DFT results

Al1 Ga2 N2 P1 (Imm2, no. 44), (1 0 0) surface plane, film thickness 8.5 Å by HSE06 -> theoretical electronic band gap 2.62 eV
Ba1 Ca1 Ga2 Si2 (P63/mmc, no. 194), neutral missing Ba atom, relative to the pure elements, supercell of 36 atoms by r2SCAN-L (remark: doubtful: it includes the strain energy of another functional's geometry) -> E_f 2.36 eV
Al1 Ga1 In4 Zr6 (I4/mmm, no. 139) by r²SCAN -> mass per unit volume 7.292 g/cm3, average nearest-neighbor distance 3.030 Å, lattice constant a 4.398 Å, unit-cell parameter c 25.98 Å, mean nearest-neighbour (NN) distance of aluminum for a coordination number of 12 3.004 Å, mean nearest-neighbour (NN) distance of gallium for a coordination number of 12 3.004 Å
Al1 C2 Hf1 (P4/mmm, no. 123), (1 1 0) surface plane, film thickness 11.3 Å by HSE06 -> density of electronic states g(E) within roughly 0.2 eV on either side of the Fermi level 0.490 states/eV per atom
Ge1 Rh1 Ru1 Ta1 (I-4m2, no. 119), (1 0 0) surface plane, film thickness 6.0 Å by HSE12s+SOC (remark: doubtful: it includes the strain energy of another functional's geometry) -> γ_surf 2.74 J m-2
N3 Ti2 Zr1 (P-3m1, no. 164), Pb atom occupying a Zr lattice site, site fraction 1/8 by mBEEF -> density of electronic states g(E) within roughly 0.4 eV on either side of the Fermi level 0.386 states/eV per atom
Si2 Ti1 (P3212, no. 153) by BEEF-vdW -> density of electronic states g(E) within roughly 0.4 eV on either side of the Fermi level 0.421 states/eV per atom
Nb1 Te6 Ti2 (C2/m, no. 12) by optB88-vdW -> density of electronic states g(E) within roughly 0.4 eV on either side of the Fermi level 0.591 states/eV per atom
Cu4 Sc3 Si4 (C2/m, no. 12), neutral missing Cu atom, relative to the pure elements, supercell of 33 atoms by HSE06 (remark: doubtful: it includes the strain energy of another functional's geometry) -> E_f 1.54 eV
In3Te4 (R-3m) by N12-SX -> density of electronic states g(E) within roughly 0.4 eV on either side of the Fermi level 0.189 states/eV per atom
Ca2 Se4 Sr1 Y1 (P2/m, no. 10), neutral Ca on the Y site, relative to the pure elements, supercell of 32 atoms by PBEsol -> E_f -0.49 eV
Al1 Mn2 Si1 (I4/mmm, no. 139), (1 0 0) surface plane, film thickness 3.7 Å by SOGGA (remark: doubtful) -> density of electronic states g(E) within roughly 0.2 eV on either side of the Fermi level 1.028 states/eV per atom, spin polarisation in the vicinity of the Fermi level -43.30 %
Au1 Cu2 La2 (P4/mbm, no. 127), Cd atom occupying a Cu lattice site, site fraction 1/12 by r2SCAN+rVV10 (remark: doubtful: it includes the strain energy of another functional's geometry) -> substitution energy E_sub 0.26 eV
YNbN2O (Pmc21) by HSE12+SOC (remark: doubtful) -> directionally averaged hole effective mass (harmonic mean) 0.873 m_0
Ni3 W4 (P1, no. 1) by PBEsol -> density of electronic states g(E) within roughly 0.4 eV on either side of the Fermi level 0.907 states/eV per atom
Ge2 Rh1 Si1 Sr1 (I4mm, no. 107), neutral missing Sr atom, 45 atoms per supercell by r²SCAN -> mean radial displacement of the defect's first coordination shell (positive outward) -0.060 Å, maximum change in position of a host atom 0.139 Å
Cd5 Hg1 Mg4 Te10 (C222, no. 21) by PET-MAD-S 1.6 (machine-learned potential) -> Voigt–Reuss–Hill shear modulus 10.89 GPa, E_Hill 29.75 GPa, ω_max(Γ) of the simulation cell 279.6 cm^-1, ΔE_mix vs. I-4m2 Mg2Cd3Te5 and I-4m2 Mg2Hg3Te5 0.526 meV atom⁻¹, ν (Hill average) 0.366, longitudinal wave velocity of the polycrystalline aggregate 3.169 km s⁻¹
Ba3 Cu2 Fe2 O5 Se2 (Fmmm, no. 69), Pb atom occupying a Cu lattice site, site fraction 1/4 by PBEsol (remark: not the ground state; doubtful: it relaxed to a cell whose proportions differ from the given one's by over 8%) -> density of electronic states g(E) within roughly 0.4 eV on either side of the Fermi level 0.307 states/eV per atom, spin polarisation in the vicinity of the Fermi level -43.24 %, net magnetic moment of the simulation cell (spin only) 16.47 Bohr magnetons, maximum site-projected spin moment 3.233 Bohr magnetons
Pt1 S1 Se3 Zr1 (Pm, no. 6), 2D form, layer count 2 by r2SCAN+D3(BJ) (remark: doubtful) -> electron affinity χ 4.83 eV
Al1 As3 B1 Ga1 (Imm2, no. 44), (1 0 0) surface plane, film thickness 9.4 Å by PBEsol (remark: doubtful) -> work function 4.75 eV
Ca1 Cu1 La1 Se2 Te1 (Cmcm, no. 63), Zn atom occupying a Cu lattice site, site fraction 1/6 by r²SCAN -> substitution energy E_sub 0.56 eV
Ni7 Zn3 (C2/m, no. 12), (0 1 0) surface plane, film thickness 5.4 Å by HSE06 -> theoretical electronic band gap 0.00 eV
Hf3 In1 Ti2 (Cmmm, no. 65), (0 1 0) surface plane, film thickness 13.2 Å by PBEsol -> density of electronic states g(E) within roughly 0.2 eV on either side of the Fermi level 1.571 states/eV per atom
BaSrMgPd (R3m), (11-20) surface, 11.4 Å film by HSE06 (remark: doubtful: it includes the strain energy of another functional's geometry) -> γ_surf 0.41 J m-2
ordered Ba0.5Sr0.25Ca0.25 (P4mm, no. 99), (1 1 0) surface plane, film thickness 13.5 Å by HISS+SOC -> work function 2.58 eV
Cd2Si2SbAs3 (C2) by HSE06 -> Debye temperature (elastic) 286.2 K
Ti3InN (Cmmm), S substituting for N, 1 in 6 by HSE06 -> substitution energy E_sub 1.78 eV
Cu2 La2 O5 (Pbam, no. 55), B atom occupying a Cu lattice site, site fraction 1/8 by optB88-vdW (remark: doubtful: it includes the strain energy of another functional's geometry) -> substitution energy E_sub -3.34 eV
Na1 Nb3 O8 (Pmmn, no. 59), N atom occupying an O lattice site (site 4 of 5), site fraction 1/32 by MACE-MPA-0 (machine-learned potential) -> substitution energy E_sub 4.18 eV
Hf4 N3 Zn1 (P63/mmc, no. 194), Cd atom occupying a Zn lattice site, site fraction 1/6 by PBEsol -> density of electronic states g(E) within roughly 0.4 eV on either side of the Fermi level 0.347 states/eV per atom
Ba1 Ir2 (P4332, no. 212) by LAK -> density of electronic states g(E) within roughly 0.4 eV on either side of the Fermi level 0.581 states/eV per atom
In1 Ni10 Sn5 (Immm, no. 71) by PBEsol -> bulk elastic modulus 158 GPa